Calculated properties

compound; symmetry; case; functional; work function [eV]; measured
Zr₂Ni(101) surface; I4/mcm, no. 140; 10.0-Å-thick slab; GGA-PBE; 3.54; -
cubic ZrN(110) surface; -; 8.0-Å-thick slab; GGA-PBE; 2.91; ZrN (Fm-3m): work function 3.9 eV
Cu3Au-type Au₃Li(111) surface; -; 9.2-Å-thick slab; GGA-PBEsol; 4.72; -
Ga₂InN₃(101̄0) surface; P3̄m1, no. 164; 10.7-Å-thick slab; LDA; 3.58; -
Ga-I(010) surface; -; 15.5-Å-thick slab; optB86b-vdW; 4.70; Ga (Cmce): work function 4.16 eV (mean of literature values, surface cleanliness less certain)
TiSb₂(101) surface; I4/mcm, no. 140; 4.3-Å-thick slab; r2SCAN+SOC; 4.52; -
GaAlSb2; R3m; (11-20) surface, 6.5 Å film; PBE+D3(BJ); 4.76; -
ZrV₂N₃(101̄0) surface; P3̄m1, no. 164; 7.8-Å-thick slab; vdW-DF2; 4.22; -
LuAl3; P63/mmc; (0001) surface, 9.2 Å film; r2SCAN+rVV10; 4.10; -
TiWTaC3; P3m1; (11-20) surface, 7.7 Å film; GGA-PBEsol; 4.18; -
TiMoCo₂Si₂(100) surface; Pmn2₁, no. 31; 7.2-Å-thick slab; r²SCAN; 4.57; -
Nb; Im-3m; (001) surface, 8.2 Å film; GGA-PBEsol; 3.69; work function 4.02 eV (bcc, single crystal, (001) face)
Pt₄InSb(010) surface; C2/m, no. 12; 5.9-Å-thick slab; GGA-PBEsol; 4.87; -
CuInTe₂(010) surface; C2/m, no. 12; 8.3-Å-thick slab; GGA-PBE; 4.75; -
Mn₂FeSn(100) surface; Ama2, no. 40; 4.2-Å-thick slab; RPBE; 4.08; -
NbAlMo(112̄0) surface; P3m1, no. 156; 4.5-Å-thick slab; revPBE; 4.00; -
AlSnN₂Br; -; thin (100)-oriented layer, ~7 Å thick, indexed on the ordered crystal's axes, outermost Br replaced by Cl; GGA-PBEsol; 5.40; -
TiMoN₂(101̄0) surface; P3̄m1, no. 164; 9.9-Å-thick slab; GGA-PBE; 4.18; -
CoPt₂Ni(110) surface; Pmmm, no. 47; 8.6-Å-thick slab; GGA-PBEsol; 5.40; -
TiSi(100) surface; Cmmm, no. 65; 9.1-Å-thick slab; GGA-PBE; 3.87; -
IrCu(112̄0) surface; P6̄m2, no. 187; 5.3-Å-thick slab; GGA-PBEsol; 5.16; -
delta-TiN(001) surface; -; 6.3-Å-thick slab; WC; 2.92; TiN (Fm-3m): work function 4.5 eV
Ta3NbS8; P-3m1; sheet, 1 layer; r2SCAN+SOC; 5.27; -
IrPdSi₂(100) surface; Pmn2₁, no. 31; 8.7-Å-thick slab; GGA-PBEsol; 4.85; -